Task: estimate the DFT (r2SCAN) result for LiGdS₂ (I4₁/amd).
Answer: effective mass of electrons in the (001) plane 0.83 m_0 and me* along c 0.61 m_0

Q: What does DFT (r2SCAN) give for KTlOsF₆ (C2)?
A: The effective mass of electrons at an angle of 23° to the crystallographic c axis is 12 m_0 and the electron effective mass along a direction 15° from [101] is 24 m_0.

Task: estimate the DFT (r2SCAN) result for K₂TlZn₂F₇ (I4/mmm).
Answer: effective mass of electrons in the (001) plane 0.63 m_0 and me* along c 0.66 m_0

Task: estimate the r2SCAN+U result for iron(II) oxide (FeO) (C2/m).
Answer: effective mass of electrons at an angle of 3° to the crystallographic c axis 0.35 m_0, me* along b 0.36 m_0 and electron eff. mass (3° off the (100) normal) 0.37 m_0

Q: What does r2SCAN+rVV10 give for C12H7NO3 (P-1)?
A: The electron effective mass along a direction 14° from [101̄] is 3.7 m_0, the me* at 15° from b is 5.2 m_0 and the electron effective mass at 22° from the a axis is 11 m_0.

Task: estimate the DFT (r2SCAN) result for BaGd2CuO5 (Pnma).
Answer: me* along b 6.0 m_0 and electron effective mass along [100] 14 m_0

Task: estimate the r2SCAN+rVV10 result for C14H20ClN (P21).
Answer: electron effective mass along [100] 3.6 m_0, me* along b 4.5 m_0 and me* (⊥ ab) 48 m_0

Task: estimate the DFT (r2SCAN) result for ordered Cd₀.₅Zn₀.₅O (Pmn2₁).
Answer: me* along b 0.11 m_0, me* along c 0.11 m_0 and electron effective mass along [100] 0.12 m_0

Task: estimate the r2SCAN+rVV10 result for Cs2ZrP2 (Ibam).
Answer: me* along c 0.29 m_0, electron effective mass along [100] 1.4 m_0 and me* along b 1.5 m_0

Task: estimate the DFT (r2SCAN) result for RbTl₂ReF₈ (P2/m).
Answer: me* (2° from c*) 19 m_0

Task: estimate the DFT (r2SCAN) result for K₂AuO₂ (I4/mmm).
Answer: effective mass of electrons in the (001) plane 5.6 m_0

Q: What does r2SCAN+rVV10 give for C₉H₇NS (P2₁2₁2₁)?
A: The electron effective mass along [100] is 2.5 m_0, the me* along b is 8.6 m_0 and the me* along c is 23 m_0.

Task: estimate the r2SCAN+rVV10 result for C₁₂H₁₈N₄O₆ (P2₁/c).
Answer: me* (2° from c*) 6.0 m_0, me* along b 6.5 m_0 and electron effective mass at 2° from the a axis 17 m_0

Task: estimate the r2SCAN+rVV10 result for K3Pr2AcSe6 (C2/m).
Answer: me* along b 0.48 m_0, electron effective mass at 8° from the a axis 0.52 m_0 and me* (8° from c*) 0.70 m_0

Q: What does r2SCAN+U+rVV10 give for cesium hexachlorotitanate(III) (Cs₃TiCl₆) (C2/c)?
A: The me* along c is 11 m_0 and the me* along b is 20 m_0.

Q: What does r2SCAN+rVV10 give for C₂₂H₂₈N₄O₆ (P1̄)?
A: The electron effective mass at 4° from the a axis is 1.5 m_0 and the effective mass of electrons at an angle of 7° to the crystallographic c axis is 3.2 m_0.

Task: estimate the r2SCAN+rVV10 result for C7H6N4S3 (P21).
Answer: electron effective mass along [100] 1.5 m_0 and me* along b 7.6 m_0

Task: estimate the DFT (r2SCAN) result for hollandite titanium dioxide.
Answer: effective mass of electrons in the (001) plane 1.9 m_0 and me* along c 1.9 m_0
In experiments on TiO2 (anatase, I41/amd), the electron mass is 1 m_e (smallest effective mass, slightly oxygen-deficient) and the electron mass is 1 m_e (single crystal).

Q: What does DFT (r2SCAN) give for RaCu₂O₂ (I4₁/amd)?
A: The effective mass of electrons in the (001) plane is 0.30 m_0 and the me* along c is 0.84 m_0.

Q: What does DFT (r2SCAN) give for Bi₄FeS₇ (C2/m)?
A: The me* along b is 0.14 m_0, the electron effective mass at 3° from the a axis is 0.25 m_0 and the me* (3° from c*) is 2.2 m_0.

Task: estimate the r2SCAN+rVV10 result for sodium tetraselenide (NaSe₂) (I4̄2d).
Answer: effective mass of electrons in the (001) plane 1.7 m_0 and me* along c 2.7 m_0

Q: What does DFT (r2SCAN) give for Ba₃Bi₂O₈ (R3̄m)?
A: The effective mass of electrons in the (001) plane is 0.45 m_0 and the me* along c is 0.33 m_0.

Task: estimate the DFT (r2SCAN) result for Na2(SH)Br (P21/m).
Answer: electron effective mass along a direction 8° from [101] 0.37 m_0 and effective mass of electrons in the plane perpendicular to that direction 0.35 m_0

Task: estimate the DFT (r2SCAN) result for MgAl₄O₇ (C2/c).
Answer: electron effective mass at 7° from the a axis 0.41 m_0, me* (7° from c*) 0.42 m_0 and me* along b 0.42 m_0